Simulation summary

Compound & Theory & Remark & Bond dissociation energy at 0 K [eV] \\
\hline
the gas-phase dissociation NH2 → NH + H & CCSD(T)//ωB97X-D3(BJ) & not checked against measurements & 3.94 \\